Computed values

With r2SCAN+D3(BJ), we obtain for PtSe4Zr [No. 10] (under 2 GPa) an a-axis lattice constant of 5.869 angstrom, a b lattice parameter of 3.739 angstrom, a c-axis lattice parameter of 6.078 angstrom, a calculated density of 7.506 g cm⁻³, an average distance from each atom to its closest neighbor of 2.565 angstrom and a d_min(Se–first shell) of 2.533 angstrom.
With DFT-PBE, we obtain for GeMg2N4Si [No. 7] (uniaxial [001] strain of -1.5%) an average volume per atom of 11.3 Å3/atom.
With DFT-PBEsol, we obtain for CdF4Pb [No. 123] a hole conductivity effective mass (directional harmonic mean) of 2.337 m₀.
With DFT-PBEsol, we obtain for Hg2STe [No. 59] (constrained to the Pb2STe lattice) an average distance from each atom to its closest neighbor of 2.787 angstrom and an average of the 6 shortest interatomic distances from the Hg site of 3.076 angstrom.
With MACE-MPA-0 (machine-learned potential), we obtain for AgCoMgSb [No. 31] (remark: without LO-TO splitting) a highest Γ-point phonon frequency of 257 1/cm.
Calculations on AgBiK2Sb2 [No. 115] with PET-MAD-S 1.6 (machine-learned potential) (remark: doubtful: it relaxed to a cell whose proportions differ from the given one's by over 8%) yield a formation enthalpy of -0.33 eV/atom.
Calculations on zinc-blende BrCu (biaxially strained by +2% in the (111) plane, cell otherwise fixed) with GW (G0W0 from PBE) yield a computed smallest valence-to-conduction band gap at the same k-point of 1.165 eV. In the lab, unstrained BrCu (F-43m) shows a band gap of 2.94 eV (298 K).
With DFT-PBEsol, we obtain for AgAsAuK4Sb [No. 8] (-0.75% equibiaxial strain in (001)) an average volume per atom of 30.7 Å3/atom.